DFT results

According to PBEsol, Mg5SbZn3S9 (space group P1, #1) (large pair separation) (remark: doubtful: the cell, or its vacuum, may be too small for this result) has a pair interaction energy (negative = attractive) of -0.220 eV.